First-principles data

[r2SCAN+rVV10] tetragonal Al4ZnNi [I422, no. 97]: density of states within about 0.2 eV of the Fermi level = 0.330 states/eV per atom
[DFT-PBE] BaPbCaWO6 [I-4]: formation energy = -2.41 eV per atom
[DFT-PBE] monoclinic NbLuO4 [P2_1, no. 4] (remark: without LO-TO splitting): highest zone-center phonon frequency = 742 cm⁻¹
[DFT-PBE] trigonal AlInScN3 [P3m1, no. 156], neutral In monovacancy, periodic cell with 24 atoms: net spin moment of the cell = 1.098 μB, largest spin moment on one atom = 0.099 μB
[DFT-PBE] orthorhombic ordered In0.5Al0.5N [Pna2_1, no. 33], (100) face, t_film = 5.8 Å: electron affinity = 4.12 eV
[DFT-PBE] L10 FeNi, (101) face, t_film = 4.1 Å: density of states within about 0.2 eV of the Fermi level = 1.150 states/eV per atom, spin polarisation near the Fermi level = -70.29 %, largest spin moment on one atom = 2.757 μB
[DFT-PBE] trigonal Ga3SbAs2 [P3m1, no. 156], (11-20) face, t_film = 4.2 Å: ionization potential = 5.08 eV
[HSE03] orthorhombic Ga2InAs3 [Imm2, no. 44], (010) face, t_film = 18.7 Å: calculated smallest direct gap = 1.133 eV
[PBE+D3(BJ)] 2H-AlN, (10-10) face, t_film = 8.1 Å: electron affinity = 2.99 eV [measured: AlN (wurtzite, P63mc): electron affinity 1.9 eV (298 K)]
[DFT-HSE06] ordered InTe0.5Se0.5, (110) thin film, thickness ≈ 9 Å, indexed as {100} in the underlying cubic cell, La substituted for the outermost In (remark: doubtful: this k-mesh is coarse for a metal): work function = 3.80 eV
[r2SCAN+D3(BJ)-ATM] monoclinic Zn6CdO7 [C2/m, no. 12], N substituting for O (site 1 of 4), with 7.14% nitrogen (remark: doubtful: the moment doesn't fit the electron count, so bands are partly filled on this k-mesh): net spin moment of the cell = 0.510 μB, largest spin moment on one atom = 0.162 μB
[DFT-r2SCAN] trigonal ZnHgCdS3 [P3m1, no. 156], neutral Hg on the Zn site, (0001) biaxial strain ε = +2% (indexed on the ordered crystal's axes), 24 atoms per cell, elemental reference states (remark: doubtful: it includes the strain energy of another functional's geometry): formation energy = 1.00 eV